Computed values

- GaAlS2 in P-6m2: r2SCAN+D3(BJ) (remark: without LO-TO splitting) top zone-centre optical mode 503 cm^-1
- TaNb2Mo2Rh in I4mm, at 12 GPa: PBEsol (remark: without LO-TO splitting) top zone-centre optical mode 275 cm^-1
- AgZn2InS4 in I-42m: PBEsol+D3(BJ) (remark: without LO-TO splitting) top zone-centre optical mode 347 cm^-1
- KLiGeCl6 in F-43m: HSE06 (remark: without LO-TO splitting) top zone-centre optical mode 330 cm^-1
- BeCdSSe in P3m1: PBEsol (remark: without LO-TO splitting) top zone-centre optical mode 514 cm^-1
- LiTlC in F-43m: PET-OMat-S (machine-learned potential) (remark: without LO-TO splitting) top zone-centre optical mode 317 cm^-1
- Ti3TaSi2 in Cmmm: SevenNet-l3i5 (machine-learned potential) (remark: without LO-TO splitting) top zone-centre optical mode 322 cm^-1
- Li2InBS4 in I-4: HSE06 (remark: without LO-TO splitting) top zone-centre optical mode 644 cm^-1